SnGe9 [Imm2], +1.6% uniaxial strain along [001] by DFT (r2SCAN) → density of states within about 0.2 eV of the Fermi level 0.013 states/eV per atom
CdSiN2 [P-6m2] by optB86b-vdW → density of states within about 0.2 eV of the Fermi level 0.510 states/eV per atom, mean Fermi velocity 3.745 10⁵ m/s
ordered NiPtGe0.5Si1.5 [Pm], on the lattice of Ir2Pt2GeSi3 by rSCAN → density of states within about 0.2 eV of the Fermi level 0.290 states/eV per atom
ordered W0.25Mo0.75 [P2/m] by DFT-PBEsol → density of states within about 0.2 eV of the Fermi level 0.569 states/eV per atom, mean Fermi velocity 7.133 10⁵ m/s